First-principles data

At the DD-PBE0 on HSE06 geometries level, the Fe–Al complex (Fe_i–Al_Si) in Si (charge +1, spin 2, about Cs symmetry, nucleus: Si with 3 Si at 2.35 to 2.36 Å, 1 Al at 2.46 Å and 1 Fe at 2.80 Å, 2.8 Å from the atom with the most spin) (remark: the isotropic part lacks core polarization) shows an isotropic ²⁹Si hyperfine coupling a of -9.51 MHz and an axial ²⁹Si hyperfine coupling b (A∥ = a + 2b) of -0.97 MHz.